DFT results

According to optPBE-vdW, a nitrogen dopant on a carbon site in antiperovskite AlCY3 (1 of 8 replaced) has a substitution energy of -2.8 eV.